PtNi2Al3 (space group P4/mmm), Ga replacing Al (Ga_Al) (14-fold site), substitution level 1/12
functional: r2SCAN+SOC
ΔE_sub: 0.64 eV

Ir3Zn7 (space group P-1), Hg replacing Zn (Hg_Zn) (site 4 of 4), substitution level 1/21
functional: r2SCAN
cell parameter a: 3.889 angstrom
cell parameter along the b axis: 5.308 angstrom
unit cell dimension c: 7.148 angstrom
average distance from the impurity site to the 12 nearest atoms: 2.760 angstrom
change in cell volume per atom: 1.700 %